| Formula | System | Method | Remark | Result |
|---|---|---|---|---|
| cubic indium(III) oxide | Hf_In–V_O complex, indium site having 6 oxygen neighbours, mean distance 2.19 Å, excess of spin-up over spin-down worth 1 μB at charge +2 and 0 μB at charge +1 | DD-r2SCAN | the pair isn't bound at some charges; the host also self-traps holes; such barriers missed their lab check, and real ones can be far lower | classical capture barrier from the configuration-coordinate curves (hole capture at charge +1) 1.08 eV |
| monoclinic hafnia | Nb_Hf–Si_Hf complex, spin magnetic moments of 1 and 2 μB in charge states 0 and -1, respectively, metastable in charge state 0 | r2SCAN | the host also self-traps holes; such barriers missed their lab check, and real ones can be far lower | classical capture barrier from the configuration-coordinate curves (hole capture at charge -1) 2.46 eV; Marcus capture barrier (hole capture at charge -1) 2.42 eV |